Computed values

Task: estimate the PBEsol+DMFT result for MnZn2WO6 [R3] (remark: not the ground state).
Answer: largest local d moment surviving at long times in the paramagnet 4.786 Bohr magnetons and largest instantaneous d-shell magnetic moment 4.809 Bohr magnetons

Task: estimate the HSE12s result for the (010) surface of Cu2HgGeSSe3 [Cm] (16.1 Å thick film).
Answer: calculated minimum direct band gap 1.298 eV

Q: What does HSE06 give for CaCoO2 [Cmmm]?
A: The largest local magnetic moment (spin contribution) is 2.664 Bohr magnetons.

Task: estimate the PBEsol result for Cu8Sb [I4/mmm].
Answer: wavenumber of the lowest-lying optical phonon at the Brillouin zone centre (negative if imaginary) 104.3 cm⁻¹

Q: What does PBEsol give for Pt9ZnIn2 [P4/mmm]?
A: The D(E) averaged from about 0.4 eV below to about 0.4 eV above EF is 0.710 states/eV per atom.

Task: estimate the HSE06 result for the (100) surface of Cs2AsF5 [I4mm] (9.9 Å film).
Answer: CBM depth below vacuum 1.22 eV

Q: What does MACE-MPA-0 (machine-learned potential) give for YVGe [P4/nmm] (remark: without LO-TO splitting)?
A: The highest optical phonon frequency at Γ is 214 cm⁻¹.

Task: estimate the SOGGA result for the (11-20) surface of HfTiN [P3m1] (12.4 Å thick film).
Answer: electron work function 3.15 eV